We ran MACE-MPA-0 (machine-learned potential) on a neutral yttrium-on-gallium antisite (Y$_\text{Ga}$) in Y$_{4}$Ga$_{2}$O in I4/mmm, No. 139 (35-atom supercell, elemental reference states) and found that its formation energy is 3.0 eV. We ran r²SCAN on a CaYIr(110) slab in F$\bar{4}$3m, No. 216 (11.9 Å slab) and found that its surface energy is 1.0 J/m². When a Cs$_{2}$TlMnCl$_{6}$(110) slab in Fm$\bar{3}$m, No. 225 (11.2 Å slab) is calculated with DFT-LDA, the net magnetic moment is 0.4 μB per atom. We ran HSE on a Pt$_{2}$Al$_{3}$(11$\bar{2}$0) slab in P$\bar{3}$m1, No. 164 (4.2 Å slab) and found that its calculated band gap is 0.0 eV. When a neutral aluminum vacancy defect (Vac$_\text{Al}$) (site 1 of 2) in ZnAl$_{4}$GeN$_{6}$ in Cm, No. 8 (calculated in a cell of 36 atoms) is calculated with r2SCAN+rVV10, the net spin moment of the cell is 3 μB and the largest spin moment on one atom is 0.616 μB. When KIBr in C2/m, No. 12 is calculated with WC, the mean electron effective mass is 0.77 electron masses. We ran HSE on a lithium substitutional on silicon (Li$_\text{Si}$) (site 2 of 3) in HP2-SiS$_{2}$ in P2$_{1}$/c, No. 14 (substituted fraction x = 1/12) (remark: doubtful) and found that its calculated widest gap near the Fermi level is 1.569 eV. When a TaCo$_{6}$Ge$_{6}$(10$\bar{1}$1) slab in P6/mmm, No. 191 (11.2 Å slab) is calculated with GGA-PBEsol, the work function is 4.9 eV.